Within r²SCAN+U, FMnO3Sr2 in P4/nmm (at 300 kelvin) is found to have an upper cut-off frequency enclosing 50% of the integrated spectral thermal conductivity κ(ω) of 74 1/cm and an upper cut-off frequency enclosing 90% of the integrated spectral thermal conductivity κ(ω) of 373 1/cm.
Within r2SCAN, Ca3Ni7B2 in R-3m is found to have an unscreened plasma energy ħω_pl of 2.2 eV, a vF,rms of 0.34 ×10⁶ m/s, a logarithmic moment ωln of the Eliashberg function of 23 meV, an Allen–Dynes root-mean-square phonon frequency ω2 of 35 meV, an Eliashberg function moment 2∫ω α²F(ω) dω of 140 meV² and a median phonon energy weighted by α²F(ω)/ω of 22 meV.